Computed values

ωB97X-D3(BJ) gives gaseous ZrF4(AsH3)⁻ (doublet, in loosely held pieces, anion of: (arsine)tetrafluorozirconium) a shortest Zr-F distance of 1.989 Å and a Zr-As distance of 4.434 Å.